Calculated properties

Within G0W0@ωB97X-D3(BJ)//ωB97X-D3(BJ), gaseous Co(iPr-amd)2 (name: bis(N,N'-diisopropylacetamidinato)cobalt) (remark: not checked against measurements) is found to have an EB of occupied level 43 (numbered from the HOMO, degenerate levels grouped) of 23.1 eV, an EB of occupied level 44 (numbered from the HOMO, degenerate levels grouped) of 23.2 eV, an EB of occupied level 45 (numbered from the HOMO, degenerate levels grouped) of 24.7 eV, an EB of occupied level 46 (numbered from the HOMO, degenerate levels grouped) of 26.4 eV and an EB of occupied level 47 (numbered from the HOMO, degenerate levels grouped) of 28.5 eV.